Computed values

With GGA-PBE, we obtain for cubic perovskite PZO (started as Pmmm) an energy difference ΔE with respect to the Pm-3m phase of 0.00 meV per atom.
With DFT-LDA, we obtain for tetragonal PTO (P4mm) (remark: doubtful: it includes the strain energy of another functional's geometry) an energy difference ΔE with respect to the Pm-3m phase of 5.63 meV per atom.
With r²SCAN, we obtain for beta-tin silicon (remark: doubtful: it includes the strain energy of another functional's geometry) an energy difference ΔE with respect to the Pm-3m phase of -24.63 meV per atom.
Calculations on LAO (I4/mcm) with GGA-PBEsol yield an energy difference ΔE with respect to the Pm-3m phase of -5.17 meV per atom.
With MS2, we obtain for Ti3Nb (Amm2) (remark: doubtful: it includes the strain energy of another functional's geometry) an energy difference ΔE with respect to the Pm-3m phase of -29.83 meV per atom.
Calculations on lead hafnate (P4mm) with HSEsol (remark: doubtful: it includes the strain energy of another functional's geometry) yield an energy difference ΔE with respect to the Pm-3m phase of -33.87 meV per atom.
Calculations on tetragonal strontium stannate with DFT-LDA (remark: doubtful: it includes the strain energy of another functional's geometry) yield an energy difference ΔE with respect to the Pm-3m phase of -40.77 meV per atom.
With GGA-PBEsol, we obtain for YAH (yttrium orthoaluminate) an energy difference ΔE with respect to the Pm-3m phase of -21.44 meV per atom.
Calculations on STO (P4mm) with GGA-PBEsol yield an energy difference ΔE with respect to the Pm-3m phase of -0.09 meV per atom.
Calculations on SZO (P4mm) with rigid-ion Morse (force field) yield an energy difference ΔE with respect to the Pm-3m phase of 0.00 meV per atom.
With SevenNet-l3i5 (machine-learned potential), we obtain for bismuth (Fm-3m) an energy difference ΔE with respect to the Pm-3m phase of 75.89 meV per atom.
With GGA-PBE, we obtain for cubic calcium zirconate (started as Cmmm) an energy difference ΔE with respect to the Pm-3m phase of 0.00 meV per atom.
With rev-vdW-DF2, we obtain for trigonal tellurium an energy difference ΔE with respect to the Pm-3m phase of -27.77 meV per atom.
Calculations on CaSnO3 (R3m) with WC (remark: doubtful: it includes the strain energy of another functional's geometry) yield an energy difference ΔE with respect to the Pm-3m phase of -25.14 meV per atom.
Calculations on strontium hafnate (P4/mbm) with SevenNet-l3i5 (machine-learned potential) yield an energy difference ΔE with respect to the Pm-3m phase of -20.37 meV per atom.
With DFT-LDA, we obtain for cubic BaZrO3 (Pm-3m) (started as P4mm) (remark: doubtful: it includes the strain energy of another functional's geometry) an energy difference ΔE with respect to the Pm-3m phase of 0.03 meV per atom.